{"formula": "4H-silicon carbide", "case": "Co(Si), Si(h) site, total magnetization 1 μ_B (q = 0) and 2 μ_B (q = -1), metastable structure at q = -1", "xc": "HSE06", "remark": "from an extrapolated curve; such barriers missed their lab check, and real ones can be far lower", "classical thermal barrier for electron capture from the 1D configuration-coordinate model, starting charge state 0 [eV]": 1.47, "ΔE_b for hole capture, q = -1 (classical, from potential energy curves along the configuration coordinate) [eV]": 0.81}
{"formula": "β-silicon nitride", "sg": "P63/m", "case": "As(N), N site with Si coordination number 3 and average bond distance 1.73 Å, supercell moment 0 μB for charge +2, 1 μB for charge +1", "xc": "HISS", "remark": "one charge is never the lowest (negative U); from an extrapolated curve; such barriers missed their lab check, and real ones can be far lower", "classical thermal barrier for electron capture from the 1D configuration-coordinate model, starting charge state +2 [eV]": 2.08}
{"formula": "baddeleyite-type hafnia", "case": "Ir(Hf), net magnetization 1 μB (q = -2), 0 μB (q = -3)", "xc": "HSE06", "remark": "one charge is never the lowest (negative U); such barriers missed their lab check, and real ones can be far lower", "classical thermal barrier for electron capture from the 1D configuration-coordinate model, starting charge state -2 [eV]": 0.08, "activation barrier for capture of an electron at charge -2, Marcus model [eV]": 0.11}
{"formula": "diamond cubic silicon", "case": "Fe(i)-Zn(Si) complex, net magnetization 4 μB (q = 0), 3 μB (q = -1)", "xc": "DD-r2SCAN", "remark": "from an extrapolated curve; such barriers missed their lab check, and real ones can be far lower", "classical thermal barrier for electron capture from the 1D configuration-coordinate model, starting charge state 0 [eV]": 0.36, "ΔE_b for hole capture, q = -1 (classical, from potential energy curves along the configuration coordinate) [eV]": 2.32}
{"formula": "α-quartz SiO2", "sg": "P3221", "case": "Mg on Si's site next to Sn on Si's site, net spin 0 μB at charge 0 and 1 μB at charge -1", "xc": "DD-r2SCAN", "remark": "it has rearranged away from the named sites; a lower electronic state was found; one vibration describes it poorly; the carrier changes its orbital on the way; from an extrapolated curve; such barriers missed their lab check, and real ones can be far lower", "classical thermal barrier for electron capture from the 1D configuration-coordinate model, starting charge state 0 [eV]": 0.09}
{"formula": "β-Ga2O3", "sg": "C2/m", "case": "Ag on Ga's site, on the Ga site with 6 O neighbours at a mean 2.00 Å, net spin 1 μB at charge -1 and 0 μB at charge -2", "xc": "HSE06", "remark": "such barriers missed their lab check, and real ones can be far lower", "classical thermal barrier for electron capture from the 1D configuration-coordinate model, starting charge state -1 [eV]": 0.05, "activation barrier for capture of an electron at charge -1, Marcus model [eV]": 0.05}
{"formula": "monoclinic ZrO2", "sg": "P21/c", "case": "W on Zr's site, net spin 2 μB at charge 0 and 3 μB at charge -1", "xc": "r²SCAN", "remark": "from an extrapolated curve; such barriers missed their lab check, and real ones can be far lower", "classical thermal barrier for electron capture from the 1D configuration-coordinate model, starting charge state 0 [eV]": 0.28, "activation barrier for capture of an electron at charge 0, Marcus model [eV]": 0.26}